Computed values

| Crystal | System | Functional | Remark | Initial-state Ga 1s binding energy relative to the average for gallium in the defect-free film [eV] | Ga 1s binding energy shift in the initial-state approximation, relative to the same atom without the defect [eV] |
|---|---|---|---|---|---|
| non-crystalline InGaZnO4 | Ga atom (bonded to 4 O; to 5 O without the defect; 2.14 Å from the defect) at an O vacancy holding one H (charge -1; as H on metal; the missing O was bonded to 1 In, 1 Ga and 1 Zn; nearest metals In at 1.8 Å, Zn at 1.9 Å, Ga at 2.1 Å, In at 2.7 Å and In at 3.5 Å) | DFT (r2SCAN) | not checked against measurements; a learned potential made the glass; it may ionize in a larger cell; metals trap two of the electrons, and in HSE06 such forms are almost never as stable as charge +1; without the cell's charged background, about 0.2 eV higher per unit of positive charge; with the core hole its sign may differ | 0.58 | 0.48 |
| non-crystalline Ga2O3 | Ga atom (bonded to 5 O; 3.34 Å from the defect) at an O vacancy holding one H (charge +1; as H on metal; the missing O was bonded to 3 Ga; nearest metals Ga at 1.7 Å, Ga at 1.9 Å, Ga at 2.1 Å, Ga at 3.3 Å and Ga at 3.4 Å) | DFT (r2SCAN) | not checked against measurements; a learned potential made the glass; without the cell's charged background, about 0.2 eV higher per unit of positive charge; with the core hole its sign may differ | 0.07 | 0.01 |
| amorphous In-Ga-Zn-O (In:Ga:Zn = 1:3:2) | Ga atom (bonded to 4 O; 2.93 Å from the defect) at an O vacancy holding one H (charge -1; as H on metal; the missing O was bonded to 2 In and 1 Ga; nearest metals Ga at 1.8 Å, In at 1.8 Å, In at 2.0 Å, Ga at 3.2 Å and Ga at 3.2 Å) | DFT (r2SCAN) | not checked against measurements; a learned potential made the glass; it may ionize in a larger cell; metals trap two of the electrons, and in HSE06 such forms are almost never as stable as charge +1; without the cell's charged background, about 0.2 eV higher per unit of positive charge; with the core hole its sign may differ | -0.50 | 0.02 |